DFT results

IrScBaO6 [P312, no. 149] | r2SCAN meta-GGA | density of states within about 0.2 eV of the Fermi energy 0.516 states/eV per atom | spin polarization ratio near the Fermi energy 99.97 % | maximum local spin moment 0.908 μ_B
(100)-oriented Ir2TiScLa surface [I-4m2, no. 119], 4.3 Å slab | DFT (PBEsol) | density of states within about 0.2 eV of the Fermi energy 0.928 states/eV per atom
PtSbSe [P3m1, no. 156] | r2SCAN meta-GGA | density of states within about 0.2 eV of the Fermi energy 0.412 states/eV per atom | average Fermi velocity 7.244 10⁵ m/s
Pt3Au [Pmmm] | WC | density of states within about 0.2 eV of the Fermi energy 1.449 states/eV per atom | average Fermi velocity 3.008 10⁵ m/s
(001)-oriented PtZrGe surface [Pnma, no. 62], 3.8 Å slab | r2SCAN meta-GGA | density of states within about 0.2 eV of the Fermi energy 0.856 states/eV per atom
(11-20)-oriented NbZr3C2N2 surface [P-6m2, no. 187], 4.8 Å slab | HISS | density of states within about 0.2 eV of the Fermi energy 0.510 states/eV per atom
(110)-oriented Zn4PtY5 surface [P4/mmm, no. 123], 10.0 Å slab | r2SCAN meta-GGA | density of states within about 0.2 eV of the Fermi energy 0.860 states/eV per atom
FePd6Zn5 [C2/m], (100) surface, 6.5 Å film | r2SCAN+rVV10 | density of states within about 0.2 eV of the Fermi energy 0.419 states/eV per atom | spin polarization ratio near the Fermi energy -25.86 % | maximum local spin moment 3.385 μ_B
(110)-oriented CsCl-type iron monosilicide surface, 9.7 Å slab | DFT-LDA | density of states within about 0.2 eV of the Fermi energy 0.579 states/eV per atom
(001)-oriented NiTaGe surface [Pnma, no. 62], 10.7 Å slab | HSE06 hybrid DFT | density of states within about 0.2 eV of the Fermi energy 0.478 states/eV per atom
MgYPt2 [P4/mmm], (110) surface, 4.9 Å film | HSE12+SOC | density of states within about 0.2 eV of the Fermi energy 0.325 states/eV per atom
(110)-oriented ZnAgSc4 surface [P4/mmm, no. 123], 6.9 Å slab | HSE06 hybrid DFT | density of states within about 0.2 eV of the Fermi energy 0.785 states/eV per atom
GaInPd2Ca [P4/nmm, no. 129] | MS-B86bl | density of states within about 0.2 eV of the Fermi energy 0.476 states/eV per atom
(101)-oriented rutile-type tungsten dioxide surface, 7.1 Å slab | DFT (PBEsol) | density of states within about 0.2 eV of the Fermi energy 0.334 states/eV per atom
(110)-oriented FeTaTi2 surface [P4/mmm, no. 123], 12.6 Å slab | r2SCAN+rVV10 | density of states within about 0.2 eV of the Fermi energy 0.736 states/eV per atom
AgTiZr, slab model of the (101) surface, around 10 Å in thickness | DFT (PBEsol) | density of states within about 0.2 eV of the Fermi energy 1.292 states/eV per atom
(001)-oriented PdCoY4 surface [C2/c, no. 15], 10.2 Å slab | r2SCAN meta-GGA | density of states within about 0.2 eV of the Fermi energy 1.008 states/eV per atom
(11-20)-oriented NiRhBa2 surface [R3m, no. 160], 6.4 Å slab | BEEF-vdW | density of states within about 0.2 eV of the Fermi energy 0.953 states/eV per atom | spin polarization ratio near the Fermi energy -11.20 % | maximum local spin moment 0.109 μ_B
(100)-oriented MoGeSi surface [P4/nmm, no. 129], 6.8 Å slab | DFT-LDA | density of states within about 0.2 eV of the Fermi energy 0.471 states/eV per atom
(100)-oriented Y3GeTe2 surface [Immm, no. 71], 8.4 Å slab | r2SCAN meta-GGA | density of states within about 0.2 eV of the Fermi energy 0.520 states/eV per atom
AlGa3Ba, slab model of the (100) surface, around 11 Å in thickness | DFT (PBEsol) (remark: doubtful) | density of states within about 0.2 eV of the Fermi energy 0.477 states/eV per atom
(11-20)-oriented AlPdMgBa surface [R3m, no. 160], 8.9 Å slab | HSE06 hybrid DFT | density of states within about 0.2 eV of the Fermi energy 0.635 states/eV per atom
(100)-oriented InAu4Si surface [P-1, no. 2], 13.4 Å slab | DFT-LDA (remark: doubtful: the cells may differ in a second way, such as a distortion that only some of them made, so their differences needn't come from the stated change) | density of states within about 0.2 eV of the Fermi energy 0.326 states/eV per atom
(0001)-oriented CuCo surface [R-3m, no. 166], 16.4 Å slab | HSE06 hybrid DFT (remark: doubtful: the cells may be in different spin or electronic states, so their differences needn't come from the stated change) | density of states within about 0.2 eV of the Fermi energy 0.295 states/eV per atom | spin polarization ratio near the Fermi energy -21.76 %